First-principles data

Al3Ni3PtCo (Pm, #6), neutral vacant Al site (Va_Al) (site 1 of 3), 24-atom supercell
functional: r²SCAN
density of states within about 0.4 eV of the Fermi level: 0.685 states/eV per atom

RuLaNAs (P4/nmm, #129)
functional: HISS
density of states within about 0.4 eV of the Fermi level: 0.248 states/eV per atom

ordered Sn0.5Si0.125Ge0.375 (Pmm2, #25), neutral vacant Ge site (Va_Ge) (next to 2 Ge and 2 Sn), 32-atom supercell
functional: revTPSS
density of states within about 0.4 eV of the Fermi level: 0.235 states/eV per atom

ZnAg2Si2 (C2/m, #12)
functional: optB88-vdW
density of states within about 0.4 eV of the Fermi level: 0.328 states/eV per atom

Mo3WTaN5 (P3m1, #156), Mn at the W position (Mn_W), 1 out of 4
functional: GGA-PBEsol
density of states within about 0.4 eV of the Fermi level: 0.474 states/eV per atom
spin polarisation near the Fermi level: 3.33 %
largest spin moment on one atom: 2.957 μB

L11 CuPt, Ti at the Pt position (Ti_Pt), 1 out of 16
functional: r²SCAN
density of states within about 0.4 eV of the Fermi level: 0.494 states/eV per atom

InTi2ScC (P2/m, #10), Ta at the Sc position (Ta_Sc), 1 out of 6
functional: r2SCAN+SOC
density of states within about 0.4 eV of the Fermi level: 0.655 states/eV per atom

Zn3Pt5 (Cmmm, #65), neutral vacant Zn site (Va_Zn) (next to 10 Pt and 2 Zn), 32-atom supercell
functional: GGA-PBEsol
density of states within about 0.4 eV of the Fermi level: 0.558 states/eV per atom

Sn2AsTe (P-3m1, #164)
functional: r2SCAN+SOC
density of states within about 0.4 eV of the Fermi level: 0.437 states/eV per atom

RhGe4 (P3_121, #152), Al at the Ge position (Al_Ge) (site 1 of 3), 1 out of 24
functional: HSE12s
density of states within about 0.4 eV of the Fermi level: 0.209 states/eV per atom

SrMgPd5P2 (P4/mmm)
functional: AM05
density of states within about 0.4 eV of the Fermi level: 0.335 states/eV per atom

cubic ZrN
functional: r2SCAN+D3(BJ)-ATM
density of states within about 0.4 eV of the Fermi level: 0.305 states/eV per atom